DFT results

r2SCAN predicts that NaLuSiO₄ [No. 62] has a ρ_calc of 5.43 g/cm^3, an E_compound − E_competing phases of -39 meV/atom and a cohesive energy of 6.24 eV/atom.